First-principles data

Q: What does HSE06 give for magnesium at the silver position (5-fold site) in triclinic disilver dimolybdate (1 in 8)?
A: The substitution energy is -3.53 eV.

Q: What does r2SCAN give for the (100) surface of Pb3SnSe4 (I4/mmm) (15.2 Å film)?
A: The mean distance to the nearest neighbour is 2.927 Å, the distance between the film's outermost nuclei is 12.20 Å and the shortest distance between two atoms is 2.824 Å.